{"compound": "gaseous W(O)H", "system": "name: hydridooxotungsten", "method": "ωB97M-V//ωB97X-D3(BJ)", "spin multiplicity of the ground state": 4}
{"compound": "free-standing ZrO2 slab (parent phase: polar orthorhombic Pca21, orientation: (101), cation layers: 8)", "system": "polar axis c, at -3% biaxial strain, with 1 × (OH⁻ added on the positive face and H⁺ added on the negative face) per 35 Å² cell", "method": "r²SCAN+rVV10", "remark": "not checked against measurements", "σxx of the identically strained bulk (x ∥ 4.91 Å in-plane lattice vector, tensile > 0) [GPa]": -12.82, "yy component of the bulk stress tensor at equal strain (x along the 4.91 Å cell vector, z along the film normal, positive for tension) [GPa]": -12.34, "unsigned in-plane shear stress of the strain-matched bulk in the direction of the 4.91 Å cell edge [GPa]": 0.06, "diagonal component of the surface stress tensor along the 4.91 Å cell edge (tension positive) [N/m]": 1.82, "surface stress ⊥ 4.91 Å cell edge (+ tensile, − compressive) [N/m]": 5.19, "magnitude of the surface shear stress along the 4.91 Å cell edge [N/m]": 1.24}
{"compound": "SiH(NMe2)3 adsorbed on Si(100)-(2×1), with one OH and one H on each dimer, and every OH on the same side of the row", "system": "coverage 0.85 per nm², intact", "method": "r²SCAN+rVV10", "net Bader charge of the adsorbate [e]": 0.09, "ΔE_vac on adsorption [eV]": -0.58}
{"compound": "gaseous Hf(OMe)3(SMe)", "system": "name: (methanethiolato)trimethoxohafnium", "method": "PBE0-D3(BJ)//ωB97X-D3(BJ)", "remark": "not checked against measurements; the ion is at best metastable", "vertical detachment energy (VDE) of the anion [eV]": 1.17}
{"compound": "the gas-phase reaction Zn(OtBu)2 + NH3 → Zn(NH2)(OtBu) + tBuOH", "method": "r²SCAN-D4//PBE0-D3(BJ)", "remark": "not checked against measurements", "reaction enthalpy ΔHr at T = 298 K [kJ mol⁻¹]": 22.4}
{"compound": "amorphous SiO2 surface with Si-CH3 species at an areal density of 4.1 nm⁻²", "system": "surface O atom (bonded to Si, and to Al of the adsorbate; 0.4 Å below the adsorbate-free surface's top heavy atom) beside reacted AlMe3 (split into C2H6Al (on O) and CH3 (on Si)), coverage 0.69 per nm²", "method": "PBEsol ΔSCF on r²SCAN+rVV10 geometries", "remark": "its lab check passed, but had no case like this; one small patch, and a learned potential made the glass; other products may be lower", "O 1s binding energy (referenced to the vacuum level of the adsorbate-free surface, calibrated to one measured line) [eV]": 536.33, "ΔEB(O 1s) relative to the substrate line [eV]": -0.98}
{"compound": "Si–C bond-breaking reaction between H2O and the organosilicate low-k model compound Si(CH3)2(OH)-CH3 in the aqueous phase", "system": "3 further explicit waters, in pure water, dissociative path", "method": "DLPNO-CCSD(T)/CBS//B3LYP-D4 plus ωB97M-V/SMD solvation", "remark": "this method missed its lab check", "Gibbs free energy of the reactant complex relative to the separated reactants at 25 °C [kJ mol⁻¹]": 18.2, "Gibbs energy of the first transition state relative to the separated reactants (Si-C breaks and 3 H transfers, 25 °C) [kJ/mol]": 217.9, "Gibbs energy of the reaction intermediate referenced to the infinitely separated reactants (after bond scission, with no group in its place, 25 °C) [kJ mol⁻¹]": 118.0, "free energy of the product complex with respect to the isolated reactants at 25 °C [kJ mol⁻¹]": -82.6}
{"compound": "gaseous FeO(OH)2⁺", "system": "quartet, cation of: dihydroxooxoiron", "method": "ωB97X-D3(BJ)", "remark": "a ground state's spin is unsure", "q_Hirshfeld(Fe) [e]": 0.85, "Hirshfeld partial charge on the terminal oxygen bound to the central iron [e]": 0.00, "sum of the O and H Hirshfeld charges in each hydroxo ligand [e]": 0.07, "Hirshfeld ρs(Fe)": 3.01, "integrated spin density on the monoatomic O ligand of the central Fe (Hirshfeld partitioning)": -0.51, "sum of the O and H Hirshfeld spin populations in each hydroxo ligand": 0.25}
{"compound": "bare MgO(100)", "system": "C atom (in C5H7O2; bonded to H and 2 C) of reacted acetylacetone (enol) (split into C5H7O2 (on Mg) and H (on O)), coverage 0.71 per nm²", "method": "r²SCAN ΔSCF on r²SCAN+rVV10 geometries", "remark": "other products may be lower", "C 1s binding energy (referenced to the vacuum level of the adsorbate-free surface, calibrated to one measured line) [eV]": 288.36}
{"compound": "gas-phase dissociative ionization e⁻ + ZrCpBr2 → ZrBr2 + Cp⁺ + 2 e⁻", "method": "PBE0-D3(BJ)//ωB97X-D3(BJ)", "remark": "not checked against measurements", "thermochemical reaction threshold ΔE(0 K) [eV]": 12.97}
{"compound": "α-Al2O3 (0001) (hydroxylated, bridging OH: 15.3 nm⁻²)", "system": "surface O atom (bonded to 2 Al, and to Al of the adsorbate; accepting an H bond from O; level with the adsorbate-free surface's top heavy atom) beside the adsorbed product of the step O-H* + AlMe2(OiPr) → O-AlMe(OiPr)* + CH4, coverage 0.73 per nm²", "method": "r²SCAN on r²SCAN+rVV10 geometries", "remark": "the product may have lower forms", "atoms-in-molecules (AIM) charge on O in the ground state [e]": -1.65, "Bader charge on O in the core-hole state, including the charge of the hole [e]": -0.93}
{"compound": "K adatom on a free-standing 1H-WSe2 monolayer containing a single top-layer Se vacancy", "system": "where it lands from above", "method": "r²SCAN+rVV10", "atoms-in-molecules (AIM) charge on K [e]": 0.86, "atomic moment of potassium by Hirshfeld analysis [μ_B]": 0.01, "total spin magnetic moment [μ_B]": 1, "minimum K–Se distance [Å]": 3.48, "minimum K–W distance [Å]": 3.71}